Simulation summary

1. α-aluminium oxide [R$\bar{3}$c], Ge$_\text{Al}$–Si$_\text{Al}$ complex, net charge -2 e: r2SCAN meta-GGA mean Bader charge on 2 Al atoms at 4.6 Å from the defect centre 2.52 e, mean Bader charge on 3 Al atoms at 5.0 Å from the defect centre 2.52 e
2. 2H-aluminium nitride, Ga$_\text{Al}$–O$_\text{N}$ complex, net charge -1 e: r2SCAN meta-GGA net Bader charge of one aluminum atom located 2.0 Å from the centre of the defect 2.40 e, net Bader charge of one aluminum atom located 2.1 Å from the centre of the defect 2.41 e, net Bader charge of one aluminum atom located 2.3 Å from the centre of the defect 2.42 e, mean Bader charge on 2 N atoms at 2.8 Å from the defect centre -2.25 e, net Bader charge of one aluminum atom located 2.9 Å from the centre of the defect 2.41 e, net Bader charge of one nitrogen atom located 3.0 Å from the centre of the defect -2.28 e